Calculated properties

PBEsol gives MoV2C2 (space group R-3m) a compression modulus of 257 GPa. HSE06 gives Ta5Cr (space group P-3m1) a compression modulus of 200 GPa. PBEsol gives La2OS2 (space group Ibam) a compression modulus of 83 GPa. PBEsol predicts that FeCo4Pd (space group P2/m) has a compression modulus of 223 GPa.